Computed values

formula	space group	case	functional	remark	surface energy σ [J m⁻²]	measured
ScInN₂	#26	(010) facet, film thickness 12.2 Å	r2SCAN	-	1.44	-
YScPd₂	#123	(110) facet, film thickness 9.5 Å	MS-PBEl	doubtful: it includes the strain energy of another functional's geometry	1.07	-
ZrTiNbN₃	#107	(110) facet, film thickness 6.6 Å	WC	doubtful: it includes the strain energy of another functional's geometry	1.58	-
Ta2PtAl3	P63/mmc	(10-10) surface, 4.5 Å film	PBEsol	-	2.29	-
Fe₂Co₂Ni	#107	(110) facet, film thickness 6.9 Å	PBEsol	-	2.80	-
NbVC	#12	(010) facet, film thickness 6.0 Å	r2SCAN	-	3.15	-
SrNi₂Si₂N	#139	(100) facet, film thickness 5.7 Å	r2SCAN	-	1.55	-
LaPdGa₂Si	#44	(100) facet, film thickness 4.2 Å	HSE06	doubtful: it includes the strain energy of another functional's geometry	1.26	-
Zn2GaPN4	I-4	(100) surface, 11.1 Å film	vdW-DF2	doubtful: it includes the strain energy of another functional's geometry	2.59	-
Ru2NiAl2	I4mm	(110) surface, 8.3 Å film	HSE12	doubtful: it includes the strain energy of another functional's geometry	2.07	-
Nb₃Au₂	#139	(110) facet, film thickness 4.8 Å	vdW-DF2	doubtful: it includes the strain energy of another functional's geometry	1.15	-
Sc2Au2Zn3	C2/m	(100) surface, 4.4 Å film	r²SCAN+rVV10	-	1.57	-
CsNa2F3	Immm	(010) surface, 6.9 Å film	HSE06	-	0.28	-
Au₃Cu₂	#12	(001) facet, film thickness 8.9 Å	r2SCAN	-	1.15	Cu0.4Au0.6 (alloy): mean surface energy 0.91 J/m² (1123 K)
ScRhPtZn	#216	(110) facet, film thickness 6.6 Å	PET-MAD-S 1.6 (machine-learned potential)	-	1.59	-
GdCr2Si2	I4/mmm	(100) surface, 7.6 Å film	rev-vdW-DF2+U	doubtful: it includes the strain energy of another functional's geometry	2.12	-